Within rev-vdW-DF2, the band of the skeletal bend at N bonded to two C and Hf (mixed with the skeletal bend at Hf bonded to five C, two N and Si; motion of the slab's own bonds; 2 modes per cell) at the reacting site after the step Si-H* + HfCp(NMe2)3 → Si-Hf(C5H5)(NMe2)2* + HNMe2 on H-terminated Si(100)-(2×1) (one H per dimer atom) (1.2 nm² supercell) (remark: the product may have lower forms; less sure, as it couples to atoms that were held) is found to have an intensity-weighted average harmonic wavenumber of 323 cm-1.
Carbon incorporated on the silicon sublattice neighboring an interstitial copper atom in alpha-quartz silicon dioxide (charge +2, C1 symmetry, local vibrational mode: the highest of 2) was studied in HSE06 at r²SCAN's lattice (remark: its lab check passed, but had no case like this), where its harmonic wavenumber equals 1588 cm-1.
Interstitial N next to interstitial N in monoclinic HfO2 (P21/c) (charge +2, at a 3-fold site of O, C1 symmetry, local vibrational mode: the highest of 4, shared by the defect's N and N) was studied in HSE06 at r²SCAN's lattice (remark: its lab check passed, but had no case like this), where its harmonic wavenumber equals 1777 cm-1.